Computed values

HfNiTiZr [I4/mmm]
functional: optB88-vdW
mean density of states in a window of roughly ±0.4 eV centred on EF: 1.076 states/eV per atom

BaGe2Rh3 [Imma]
functional: HISS
mean density of states in a window of roughly ±0.4 eV centred on EF: 0.288 states/eV per atom

La5SnZn2 [I4/mcm], substitutional In on the Zn site, 1 out of 8
functional: r²SCAN+D3(BJ)
mean density of states in a window of roughly ±0.4 eV centred on EF: 1.068 states/eV per atom

Ba2Au2SnAs [P-6m2], Ge substituting for As, 1 in 4
functional: HSE06
mean density of states in a window of roughly ±0.4 eV centred on EF: 0.448 states/eV per atom

K2O6TaZr [Fm-3m], neutral Zr vacancy, supercell size: 40 atoms
functional: r²SCAN+SOC
mean density of states in a window of roughly ±0.4 eV centred on EF: 0.763 states/eV per atom

La8Ge5Sb [I-4], neutral La vacancy (9-fold site), 28-atom cell
functional: HSE06
remark: doubtful
mean density of states in a window of roughly ±0.4 eV centred on EF: 0.362 states/eV per atom

Hf2TaPt9 [P4/mmm], Mo substituting for Hf, 1 in 4
functional: PBEsol
mean density of states in a window of roughly ±0.4 eV centred on EF: 0.536 states/eV per atom
DOS spin polarization near EF: 20.77 %
net spin magnetic moment per cell: 3.46 μ_B
largest atomic spin magnetic moment: 1.950 μ_B

N6ScZr5 [C2/m]
functional: r2SCAN
mean density of states in a window of roughly ±0.4 eV centred on EF: 0.279 states/eV per atom